First-principles data

## In4PtPd3Sr2 [P-4m2]
r²SCAN results
DOS at E_F with SOC: 0.48 per eV per atom

## Tl3La5 [I4/mcm]
r²SCAN results
DOS at E_F with SOC: 0.94 per eV per atom

## Pt14PdRu [P4/mmm]
r²SCAN results
DOS at E_F with SOC: 1.39 per eV per atom

## Ca2MnIr3Ge4 [P-4m2]
r²SCAN results
DOS at E_F with SOC: 0.52 per eV per atom

## Ir5Ni2Fe2 [C2/m]
r²SCAN results
DOS at E_F with SOC: 0.86 per eV per atom
cohesive energy E_c including the spin-orbit interaction: 5.62 eV/atom

## Ba2SbSe3 [Immm]
r2SCAN+rVV10 results
DOS at E_F with SOC: 0.17 per eV per atom

## L21 SnTiPd2
r²SCAN results
DOS at E_F with SOC: 0.57 per eV per atom

## PdIrLaP2 [P4/nmm]
r²SCAN results
DOS at E_F with SOC: 0.35 per eV per atom

## NbRuTe4 [Pmn21]
r2SCAN+rVV10 results
DOS at E_F with SOC: 0.43 per eV per atom

## Zr2As2TeSe [Imm2]
r²SCAN results
DOS at E_F with SOC: 0.06 per eV per atom

## HfTiP2 [P-6m2]
r²SCAN results
DOS at E_F with SOC: 0.34 per eV per atom
cohesive energy E_c including the spin-orbit interaction: 5.73 eV/atom

## Ta5WRu4 [P4/mmm]
r²SCAN results
DOS at E_F with SOC: 0.76 per eV per atom
cohesive energy E_c including the spin-orbit interaction: 7.30 eV/atom

## IrRhTaMg [I-4m2]
r²SCAN results
DOS at E_F with SOC: 0.27 per eV per atom
cohesive energy E_c including the spin-orbit interaction: 5.88 eV/atom

## MoZr6Sb2 [P-62m]
r²SCAN results
DOS at E_F with SOC: 0.62 per eV per atom

## GaHg3Br [C2]
r2SCAN+rVV10 results
DOS at E_F with SOC: 0.21 per eV per atom

## Hg2MgY [Fm-3m]
r²SCAN results
DOS at E_F with SOC: 0.31 per eV per atom